Computed values

B2GP-PLYP-D3(BJ)//ωB97X-D3(BJ) predicts that the gas-phase dissociative electron attachment e⁻ + PhNHMe → C6H6N (SMILES [NH]c1ccccc1) + CH3⁻ (parent molecule: N-methylaniline) (remark: not checked against measurements; spin-contaminated) has a 0 K thermochemical threshold energy of 3.24 eV. HSE06-D3(BJ)//r2SCAN+rVV10 predicts that the reaction GaCl(g) → GaCl* (adsorption of a growth species) on GaN(10-10) clean surface (1.32 nm² simulation cell) (remark: not checked against measurements) has a ΔE_ads (negative when energetically favorable) of -2.21 eV. PBE0-D3(BJ)//ωB97X-D3(BJ) predicts that SbF⁺ formation from gas-phase SbF2 (e⁻ + SbF2 → SbF⁺ + F + 2e⁻) (remark: not checked against measurements) has a 0 K thermochemical threshold energy of 13.07 eV. PBE0-D3(BJ)//ωB97X-D3(BJ) predicts that the gas-phase dissociation Sc(MeCp) → Sc + MeCp (remark: not checked against measurements) has a BDE(0 K) of 3.67 eV. transition-state theory on r2SCAN+rVV10 gives the reaction MoCp2H2 → C10H11Mo* + H* (by C-H scission; MoCp2H2 = bis(cyclopentadienyl)dihydridomolybdenum) at a full inhibitor layer of butanethiol (bound by BuSH → C4H9S* + ½ H2; 5.9 per nm²) on Mo (110), bare (surface cell area 1.54 nm², p = 10 Pa) (remark: not checked against measurements; a structure isn't fully relaxed; from a constrained structure, not a true saddle; the inhibitors move aside, over an unknown barrier; with estimated vibrations) a log10(ν / s⁻¹) of the reaction out of the adsorbed state at 250 °C of 11.9 and a log10 of the rate constant from the adsorbed state in s⁻¹ at 250 °C of -34.5. PBEsol ΔSCF on r2SCAN+rVV10 geometries predicts that an O atom (in C2H8NOSi; bonded to H and Si; accepting an H bond from O, donating an H bond to O) of the adsorbed product of the step O-SiH(NMe2)2* + H2O → O-SiH(NMe2)(OH)* + HNMe2 (earlier: SiH(NMe2)3 binds at O-H and loses NMe2 as HNMe2) on α-cristobalite SiO2(101) with 4.9 Q³ silanols/nm² (surface coverage 0.61 nm⁻²) (remark: not checked against measurements; the product may have lower forms) has an O 1s CLS relative to O coordinated to 2 H in an isolated H2O molecule of -1.56 eV. r2SCAN+rVV10 gives SiMe3(NMe2) adsorbed on bare CoSi2(111), ending in a Si-Co-Si trilayer (coverage 0.91 per nm², intact) an adsorbate charge state from Bader charge analysis (net charge, electron gain negative) of -0.04 e and an adsorption-induced work function change of -1.56 eV. r2SCAN+rVV10//rev-vdW-DF2 gives the decomposition of surface-bound SiHF3 to surface-bound SiF3 and hydrogen adatom on W(110) (remark: the same calculation in rev-vdW-DF2 missed its lab check; it probably has a faster way to split; no saddle was found on the path) an E_max(proposed path) − E(adsorbed reactant) of 0.09 eV and an energy of the highest point on the proposed path relative to the gas-phase reactant of -0.24 eV. LAK on r2SCAN geometries predicts that a metal with a share of the trapped electrons at an O vacancy (charge 0) in amorphous InGaZnO_x (In/Ga/Zn molar ratio 1/2/1) (remark: such values missed their lab check; a learned potential made the glass; some sites include a lasting rearrangement of the glass) has a site-averaged magnitude of the ⁷¹Ga NMR quadrupolar coupling C_Q (19 such Ga sites) of 18.9 MHz, a ⁷¹Ga nuclear quadrupole coupling constant C_Q (smallest absolute value, 19 sites with Ga in that position) of 6.7 MHz, a largest absolute ⁷¹Ga NQCC (C_Q) across 19 sites where that atom is Ga of 28.6 MHz and a std. dev. (1σ) of abs(C_Q) for ⁷¹Ga over 19 sites where the atom is Ga of 6.5 MHz. r2SCAN+rVV10 gives antipolar orthorhombic Pbca ZrO2 with a barium cation fraction of 6.25% and a compensating oxygen-vacancy concentration of 3.12% of O sites (stress-free, Zr30Ba2O62 SQS supercell, one configuration) an effective coordination of Ba atoms of 7.1, a mean bond length of barium atoms of 2.637 Å, an effective coordination of Zr atoms of 6.5, a mean bond length of zirconium atoms of 2.141 Å, an effective coordination of O atoms of 3.2 and a mean bond length of oxygen atoms of 2.141 Å. LDA on r2SCAN+rVV10 geometries gives a freestanding anatase (I41/amd) TiO2 (100) slab with 8 cation layers (before adsorption) (remark: not checked against measurements) a surface energy (mean of both faces) of 0.9 J/m2 and a magnitude of the vacuum-level offset between the two faces of 0.00 eV. HSE06-D3(BJ)//r2SCAN+rVV10 gives the etch step Cl(g) → Cl (on the site's own Si), with none of the surface's bonds parted (the first reaction of Cl• near the Si-Si back bond of (*Si)3SiCl) on Si(111), with one H on each top Si atom (1.15 nm² cell) (remark: this method missed its lab check on barriers; a barrierless path may exist; another bond may react more easily; its electronic state is in doubt; semilocal DFT tends to lower or remove radicals' barriers; the etchant has already bound at the start; the saddle may be that of another motion; without the halogen atom's spin-orbit coupling) a transition state energy with respect to the separated reactants of -0.78 eV. r2SCAN+rVV10 predicts that the reaction Si-O + H2S → Si-SH + H-O of one molecule with one Si-O bond in organosilica glass (SiCOH) with Si:CH3 = 3:2 (model composition Si27C18O45H54) (min. found across such bonds) (remark: this method missed its lab check on reaction energies; the glass is a bond-switching model) has an overall reaction energy from the free gas molecule and guest-free glass to the product (negative if downhill) of 0.15 eV. ωB97M-V/SMD//B3LYP-D4 predicts that aqueous Si(NHSiH3)2(NH2)-NH2 (before any attack on the bond shown by the dash) has a bond order (Wiberg) of the Si–N linkage to the departing fragment of 0.78, an IAO-derived charge of the silicon center of 1.74 e, an intrinsic atomic orbital (IAO) charge of the departing nitrogen of -1.05 e, a highest occupied orbital eigenvalue ε_H of -9.360 eV and a LUMO energy level (E_LUMO, potentially a diffuse state) of 0.837 eV. PBEsol on r2SCAN+rVV10 geometries predicts that a substrate-free Hf0.5Zr0.5O2 film with a thickness of 2 cation layers, cut parallel to the (001) plane of the polar Pca21 crystal (in-plane cell relaxed, areas from the as-cut cell, no adsorbates, polar axis along [001], Hf and Zr on alternating planes, faces identified by the as-cut polarization) (remark: not checked against measurements; the film left that phase as it relaxed, and what it became depends on the search) has a surface excess energy per unit area relative to the parent crystal, averaged over both sides of 0.742 J/m2, a relative energy ΔE referenced to monoclinic P21/c bulk of 668.0 meV per cation and a vacuum level of the positively polarized surface relative to the negatively polarized surface of 0.00 eV. harmonic transition-state theory on RPBE//rev-vdW-DF2 predicts that the reaction SiCH3* + H* → CH4* + Si* on Si-terminated TiSi(210) (axes b < c < a) (remark: a lower path, on which other bonds change too, may exist) has a log10 of the forward reaction rate per site in s⁻¹ at unit coverages and 200 °C of -4.7, a log10 of the forward reaction rate per site in s⁻¹ at unit coverages and 300 °C of -1.4, a log10 of the forward reaction rate per site in s⁻¹ at unit coverages and 400 °C of 1.0 and a log10 of the reverse rate coefficient in s⁻¹ per surface site at 300 °C, for unit coverages of the reacting species of -5.6. harmonic transition-state theory on r2SCAN+rVV10//rev-vdW-DF2 predicts that the surface reaction Al(N(CH3)2)2Br(ads) → Al(N(CH3)2)Br(ads) + N(CH3)2(ads) on Al3Sc(111) with mixed Al/Sc termination (remark: the same calculation in rev-vdW-DF2 missed its lab check on barriers) has a log₁₀ of the forward rate constant k_f (s⁻¹) at 200 °C of 6.5, a log₁₀ of the forward rate constant k_f (s⁻¹) at 300 °C of 7.7, a log₁₀ of the forward rate constant k_f (s⁻¹) at 400 °C of 8.5, a log10 of the reverse rate coefficient in s⁻¹ per surface site at 300 °C, for unit coverages of the reacting species of 7.5 and a log10 γ at 300 °C, γ = reaction probability per gas-surface collision of 0.0. r2SCAN+rVV10 gives La,F-codoped polar orthorhombic ZrO2 (Pca2₁) with La on 3.12% of cation sites and F on 1.56% of anion sites (zero stress, one Zr31LaO63F SQS supercell, best unconstrained minimum-energy path found for switching 32 f.u.) (remark: not checked against measurements; its saddle is one of uniform reversal) a polarisation switching barrier of 37.4 meV per formula unit. HSE06 on r2SCAN geometries predicts that an In atom (neighbours O at 2.03, 2.06, 2.06 and 2.09 Å; nearest metal Ga at 3.25 Å; 2.54 Å from the defect) at interstitial H (charge 0; as H on metal; nearest metals In at 1.9 Å, Ga at 2.3 Å, In at 2.5 Å, Ga at 2.9 Å and In at 3.1 Å) in amorphous In-Ga oxide (In:Ga = 1:1) (remark: a learned potential made the glass; the structure isn't a minimum in HSE06; this method's Ga and In couplings were 30 to 70% too small in two measured radicals; the isotropic part lacks core polarization; this form is never the stable one in HSE06) has an isotropic ¹¹⁵In HFCC of -96.0 MHz, a principal value of A(¹¹⁵In) with the smallest magnitude of -93.0 MHz, a ¹¹⁵In hyperfine coupling tensor principal component (intermediate in magnitude) of -95.0 MHz and a largest-magnitude principal value of the ¹¹⁵In hyperfine tensor of -101 MHz. LAK + Boltzmann transport with a constant relaxation time predicts that SrAu2 (Imma) (r2SCAN structure, axes a < b < c) (remark: the same calculation in r2SCAN missed its lab check on Hall coefficients for a constant mean free path) has an ordinary Hall coefficient for B ∥ a and ω_cτ ≪ 1 at 295 K (R_H < 0 for electrons) of -3.46 ×10⁻¹⁰ m³/C, an ordinary Hall effect (OHE) coefficient in a weak b-axis magnetic field at 295 K (negative for electrons) of 0.097 ×10⁻¹⁰ m³/C, a R_H (ordinary, B → 0, B ∥ c, T = 295 K, negative if electron-like) of -2.84 ×10⁻¹⁰ m³/C and an orientationally averaged weak-field ordinary Hall coefficient at 295 K of -2.07 ×10⁻¹⁰ m³/C. B3LYP-D4/C-PCM predicts that the aqueous cleavage of the Si-Si bond of SiH2(SiH3)-SiH3 (a cluster model of silicon) by HO2⁻ (keeping its O-O bond) (3 further explicit waters, etchant at 1 mol/L, associative path) (remark: this method missed its lab check; rough, as its top isn't a saddle) has a ΔG(lower → upper point) at T = 25 °C using the barrier-determining pair from ωB97M-V of 84.6 kJ mol⁻¹. r²SCAN predicts that slip by [0001] on (10-10) in hexagonal Ge (germanium) (No. 194) (d = 2.31 Å between the atomic planes on either side of the cut) has a magnitude of the slip vector of 6.604 Å. optB88-vdW//rev-vdW-DF2 predicts that the decomposition of surface-bound CH3C(O)O to surface-bound CH2C(O)O and hydrogen adatom on Ru(0001) (remark: not checked against measurements) has a ΔE_r (each adsorbed species calculated separately) of 0.16 eV. PBEsol on HSE06 geometries predicts that an O vacancy (charge 0; 5.6 Å into the amorphous SiO2 from the interface; nearest its centre are Si at 1.2 Å, Si at 1.3 Å and O at 2.3 Å) in a stack of SiO2/Si(111) (remark: atoms' shifts narrowly missed their lab check; one small model of the interface) has a defect-induced Si 2p BE shift in the initial-state approximation (one atom, 1.2 Å from the defect center) of -0.19 eV, a defect-induced Si 2p BE shift in the initial-state approximation (one atom, 1.3 Å from the defect center) of -0.21 eV, a defect-induced initial-state O 1s binding-energy shift averaged over 2 atoms 2.3 Å from the defect center (lower-valued of 2 site types at that distance) of -0.08 eV, a defect-induced ΔE_B(O 1s) (initial state, one atom 2.3 Å from the defect center, higher of 2 distinct values there) of -0.02 eV, an initial-state ΔBE(O 1s) due to the defect (single atom, lower ΔBE of 2 site types 2.4 Å from defect center) of -0.07 eV and a defect-induced ΔE_B(O 1s) (initial state, one atom 2.4 Å from the defect center, higher of 2 distinct values there) of 0.00 eV. B3LYP-D4/C-PCM gives the second transition state in the aqueous cleavage of the Si-Si bond of SiH2(OH)-SiH2OH (a cluster model of silicon) by water (3 further explicit waters, in pure water, associative path; at this point: Si-Si breaks) a Si-Si bond distance (bond to the leaving group) of 3.036 Å and an abs(ν_imag) of 122 1/cm. transition-state theory on r2SCAN+rVV10 gives bis(cyclopentadienyl)cobalt adsorbed on a full inhibitor layer of acetic acid (bound by AcOH → C2H3O2* + ½ H2; 6.7 per nm²), less one molecule per cell, on bare Cu(111) (1.48 nm² cell, gas at 10 Pa) (remark: not checked against measurements; with estimated vibrations) a log10 of the equilibrium fractional coverage by the intact molecule at 250 °C, ignoring reactions of -5.6. r2SCAN+rVV10 gives F2 on unpassivated, bare Ir(111) (coverage 0.98 per nm², reacted: split into 2 × F (on Ir), 1 F-F bond opened) (remark: this method missed its lab check) an E_ads for reactive adsorption from the gas phase (negative if exothermic) of -5.16 eV. ωB97M-V//ωB97X-D3(BJ) gives gas-phase negative ion formation via e⁻ + CClBrI2 → CBrI2 + Cl⁻ (remark: not checked against measurements) a 0 K thermochemical threshold energy of -0.70 eV. ωB97M-V//ωB97X-D3(BJ) predicts that the reactant complex of the gas-phase reaction WF6 + Si(NH2)(OSiH3)3 → W(NHSi(OSiH3)3)F5 + HF (singlet; second reactant: a molecular model of an amino group on oxide; surface modeled: silicon oxynitride) (remark: not checked against measurements) has an enthalpy change from the free reactants at 298 K of -36.4 kJ mol⁻¹. RPBE//rev-vdW-DF2 gives the conversion of MoO2Cl2* and H* to MoO2Cl* and HCl* on the mixed Mo–N termination of β-Mo2N(001) (remark: this method puts whole depositions too far uphill) a ΔE_r (each adsorbed species calculated separately) of 2.10 eV. r2SCAN on r2SCAN+rVV10 geometries predicts that a C atom (bonded to H, 2 C and Ru; one of 7 alike) of intact adsorbed Ru(EtCp)2 on clean m-ZrO2(-111) (surface coverage 0.75 nm⁻²) has a C Bader charge (ground state) of -0.10 e, a Bader charge of C with the core hole (hole charge included) of -1.21 e, a core-hole-induced increase in the adsorbate's Bader electron count (overestimates CT) of 0.09 and a range (max − min) of C 1s shifts over like atoms in the initial-state approximation of 0.18 eV. scalar-relativistic Hartree-Fock predicts that an isolated pair of neutral C and Ba atoms (lowest electronic state found, head-on collision, by centre-of-mass energy) (remark: not checked against measurements) has a minimum approach distance at an energy of 1 eV of 1.849 Å, a minimum approach distance at an energy of 3 eV of 1.694 Å, a minimum approach distance at an energy of 10 eV of 1.415 Å, a minimum approach distance at an energy of 30 eV of 1.176 Å, a minimum approach distance at an energy of 100 eV of 0.913 Å and a minimum approach distance at an energy of 300 eV of 0.664 Å.